Computed values

## MnTe₂S₆ (space group C2/m), two-dimensional (2D) nanosheet, 2 layers thick
r²SCAN+rVV10 results
E_vac − E_VBM: 5.72 eV

## FrZnAs (space group P-6m2), (11-20) surface, 8.5 Å film
r2SCAN meta-GGA results
E_vac − E_VBM: 3.28 eV

## MoInO₄(001) slab (space group P2₁/c), film 7.3 angstroms in thickness
DFT (PBEsol) results
E_vac − E_VBM: 6.26 eV

## CsKNa2Te2 (space group P-3m1), (10-10) surface, 13.9 Å film
DFT (PBEsol) results
E_vac − E_VBM: 4.05 eV

## Sr₂La₄Sn₃O₂(101) slab (space group I4/mmm), film 9.7 angstroms in thickness
HSE06 hybrid DFT results
E_vac − E_VBM: 2.59 eV

## HfSnPtSe₆ (space group R3), two-dimensional (2D) nanosheet, 3 layers thick
r²SCAN+D3(BJ) results
E_vac − E_VBM: 6.03 eV

## magnesium sesquicarbide(010) slab (space group C2/m), film 7.0 angstroms in thickness
DFT-LDA results
E_vac − E_VBM: 4.36 eV

## GaAl₂N₃(100) slab (space group I-4m2), film 6.3 angstroms in thickness
TM results
E_vac − E_VBM: 5.73 eV

## NaCdPS₄(100) slab (space group I-4), film 9.6 angstroms in thickness
DFT-LDA results
E_vac − E_VBM: 5.72 eV

## CrGaSe₃ (space group Cmc2₁), two-dimensional (2D) nanosheet, 2 layers thick
DFT-LDA results
E_vac − E_VBM: 5.64 eV

## silver aluminate(10-10) slab (space group P6₃/mmc), film 12.5 angstroms in thickness
DFT (PBEsol) results
E_vac − E_VBM: 5.26 eV

## CdZnSSe(110) slab (space group Pmn2₁), film 14.0 angstroms in thickness
r2SCAN meta-GGA results
E_vac − E_VBM: 6.07 eV

## Cs₂NbSeCl₅(100) slab (space group I4mm), film 3.6 angstroms in thickness
GAM results
E_vac − E_VBM: 6.13 eV

## Hf₂SnSe₆ (space group P-31m), two-dimensional (2D) nanosheet, 3 layers thick
TASK results
E_vac − E_VBM: 6.23 eV

## Rb₂PdH₄(100) slab (space group I4/mmm), film 12.0 angstroms in thickness
DFT (PBEsol) results
E_vac − E_VBM: 4.63 eV

## lead dioxide(100) slab (space group Pnma), film 8.1 angstroms in thickness
r2SCAN meta-GGA results
E_vac − E_VBM: 7.17 eV

## InAl₄As₃Sb₂(010) slab (space group Imm2), film 8.4 angstroms in thickness
HSE12s results
E_vac − E_VBM: 5.35 eV

## ThP2S6 (space group P42/m), (101) surface, 11.3 Å film
DFT (PBEsol) results
E_vac − E_VBM: 6.43 eV

## CdHgS₂, (100)-cut slab, ~10 Å thick ({110} of the parent cubic lattice)
DFT (PBEsol) results
E_vac − E_VBM: 5.69 eV

## CuBiO₂(010) slab (space group C2/m), film 9.0 angstroms in thickness
HSE06 hybrid DFT results
E_vac − E_VBM: 4.94 eV

## KBiTe₂(11-20) slab (space group R-3m), film 9.0 angstroms in thickness
HSE06 hybrid DFT results
E_vac − E_VBM: 4.96 eV

## ZrTeS4 (space group P2/m), sheet, 3 layers
DFT-LDA results
E_vac − E_VBM: 6.09 eV

## CaTlI₃ (space group P2₁/m), two-dimensional (2D) nanosheet, number of layers: 1
rVV10 results
E_vac − E_VBM: 5.98 eV

## ZrMo₂Se₄Te₂ (space group Cm), two-dimensional (2D) nanosheet, number of layers: 1
vdW-DF3-opt1 results
remark: doubtful
E_vac − E_VBM: 5.14 eV

## BeZnS₂(010) slab (space group Pmn2₁), film 14.5 angstroms in thickness
HLE17 results
E_vac − E_VBM: 7.50 eV

## RbAg₂Cl₃(010) slab (space group Immm), film 8.2 angstroms in thickness
DFT (PBEsol) results
E_vac − E_VBM: 5.61 eV

## Mg₂HfO₄(110) slab (space group C2/m), film 12.6 angstroms in thickness
r2SCAN meta-GGA results
E_vac − E_VBM: 5.83 eV

## clinopyroxene LiFeSi₂O₆(110) slab (space group C2/c), film 12.6 angstroms in thickness
DFT (PBEsol) results
remark: not the ground state
E_vac − E_VBM: 6.40 eV

## Ca₂ZrO₄(010) slab (space group Pbam), film 14.7 angstroms in thickness
WC results
E_vac − E_VBM: 4.59 eV

## strontium tungstate(010) slab (space group P2/c), film 17.3 angstroms in thickness
DFT (PBEsol) results
E_vac − E_VBM: 6.94 eV

## barium hexafluoroplumbate(11-20) slab (space group R-3), film 3.7 angstroms in thickness
mBEEF results
E_vac − E_VBM: 9.71 eV

## perovskite YGaO3 (space group Pnma), (100) surface, 8.3 Å film
HSE06 hybrid DFT results
E_vac − E_VBM: 7.14 eV